First-principles data

Ti$_{2}$W$_{3}$ (No. 12); PBE (remark: without LO-TO splitting); highest-frequency Γ mode without LO–TO splitting 238 cm-1
ZrNb3O8 (C222); MACE-MPA-0 (machine-learned potential) (remark: without LO-TO splitting); highest-frequency Γ mode without LO–TO splitting 571 cm-1